Rb3HgGe2Br9 (space group P-3m1, No. 164) | r²SCAN+rVV10 | electrons per atom (filled shells, Ge 4p): 1.7 | electrons per atom (filled shells, Br 4p): 5.5 | band centre from the valence band top (filled shells, Br 4p): -2.62 eV
Ba8Au2Ge (space group Cm, No. 8) | r2SCAN meta-GGA | electrons per atom (filled shells, Ba 5p): 6.0 | band centre from the Fermi level (filled shells, Ba 5p): -14.53 eV | electrons per atom (filled shells, Au 5d): 9.8 | band centre from the Fermi level (filled shells, Au 5d): -4.56 eV | electrons per atom (filled shells, Ge 4s): 1.8 | band centre from the Fermi level (filled shells, Ge 4s): -7.37 eV
La6RuGe2 (space group P-62m, No. 189) | r2SCAN meta-GGA | electrons per atom (filled shells, Ge 4s): 1.4 | band centre from the Fermi level (filled shells, Ge 4s): -8.04 eV | electrons per atom (filled shells, Ge 4p): 2.9 | band centre from the Fermi level (filled shells, Ge 4p): -1.89 eV
W2Be17 (space group R-3m) | r2SCAN meta-GGA | electrons per atom (filled shells, W 5d): 4.9 | band centre from the Fermi level (filled shells, W 5d): -2.78 eV
C10H10Br2HgN6O2 (space group P-1) | r²SCAN+rVV10 | electrons per atom (filled shells, Hg 5d): 10 | band centre from the valence band top (filled shells, Hg 5d): -5.58 eV | electrons per atom (filled shells, C 2p): 2.3 | band centre from the valence band top (filled shells, C 2p): -5.62 eV | electrons per atom (filled shells, O 2p): 4.7 | band centre from the valence band top (filled shells, O 2p): -3.20 eV
PtIn6Ge2 (space group P-62m, No. 189) | r2SCAN meta-GGA | electrons per atom (filled shells, Pt 5d): 9.0 | band centre from the Fermi level (filled shells, Pt 5d): -3.74 eV | electrons per atom (filled shells, In 5s): 1.2 | band centre from the Fermi level (filled shells, In 5s): -4.93 eV | electrons per atom (filled shells, In 5p): 1.7 | band centre from the Fermi level (filled shells, In 5p): -4.26 eV
TaCoGa5 (space group P4/mmm) | r2SCAN meta-GGA | electrons per atom (filled shells, Ta 5d): 4.2 | band centre from the Fermi level (filled shells, Ta 5d): -3.22 eV | electrons per atom (filled shells, Co 3d): 8.1 | band centre from the Fermi level (filled shells, Co 3d): -2.13 eV | electrons per atom (filled shells, Ga 4s): 1.0 | band centre from the Fermi level (filled shells, Ga 4s): -7.51 eV
MoIrGa (space group I4mm, No. 107) | r2SCAN meta-GGA | electrons per atom (filled shells, Mo 4d): 5.2 | band centre from the Fermi level (filled shells, Mo 4d): -3.20 eV | electrons per atom (filled shells, Ir 5d): 7.9 | band centre from the Fermi level (filled shells, Ir 5d): -3.96 eV | electrons per atom (filled shells, Ga 4s): 1.0 | band centre from the Fermi level (filled shells, Ga 4s): -8.17 eV
Sc5Co2Ga (space group I4/mcm, No. 140) | r2SCAN meta-GGA | electrons per atom (filled shells, Ga 4p): 2.9 | band centre from the Fermi level (filled shells, Ga 4p): -1.89 eV
TiRhPdCu (space group Pmmm, No. 47) | r2SCAN meta-GGA | electrons per atom (filled shells, Cu 3d): 9.7 | band centre from the Fermi level (filled shells, Cu 3d): -3.25 eV
C13H8Br3NO (space group P-1, No. 2) | r²SCAN+rVV10 | electrons per atom (filled shells, C 2p): 2.7 | band centre from the valence band top (filled shells, C 2p): -5.14 eV | electrons per atom (filled shells, H 1s): 0.6 | band centre from the valence band top (filled shells, H 1s): -6.32 eV | electrons per atom (filled shells, O 2p): 4.6 | band centre from the valence band top (filled shells, O 2p): -5.04 eV
SrRuAgP (space group P4/nmm, No. 129) | r2SCAN meta-GGA | electrons per atom (filled shells, Ru 4d): 7.6 | band centre from the Fermi level (filled shells, Ru 4d): -2.99 eV | electrons per atom (filled shells, Ag 4d): 9.9 | band centre from the Fermi level (filled shells, Ag 4d): -4.85 eV | electrons per atom (filled shells, P 3p): 3.8 | band centre from the Fermi level (filled shells, P 3p): -4.46 eV
YNiPdIn (space group F-43m) | r2SCAN meta-GGA | electrons per atom (filled shells, Y 4d): 2.2 | band centre from the Fermi level (filled shells, Y 4d): -2.58 eV | electrons per atom (filled shells, Ni 3d): 8.9 | band centre from the Fermi level (filled shells, Ni 3d): -1.48 eV | electrons per atom (filled shells, Pd 4d): 9.3 | band centre from the Fermi level (filled shells, Pd 4d): -3.34 eV
La2SnSi2 (space group P4/mbm) | r2SCAN meta-GGA | electrons per atom (filled shells, La 5d): 2.2 | band centre from the Fermi level (filled shells, La 5d): -2.40 eV | electrons per atom (filled shells, La 4f): 0.2 | band centre from the Fermi level (filled shells, La 4f): -1.62 eV | electrons per atom (filled shells, Sn 5s): 1.5 | band centre from the Fermi level (filled shells, Sn 5s): -7.01 eV
monoclinic Li3TiF6 | r²SCAN+U | electrons per atom (filled shells, Ti 3d): 1.9 | band centre from the valence band top (filled shells, Ti 3d): -3.62 eV | electrons per atom (filled shells, F 2p): 5.7 | band centre from the valence band top (filled shells, F 2p): -5.68 eV
YPdSn (space group P-62m, No. 189) | r2SCAN meta-GGA | electrons per atom (filled shells, Sn 5p): 2.9 | band centre from the Fermi level (filled shells, Sn 5p): -2.82 eV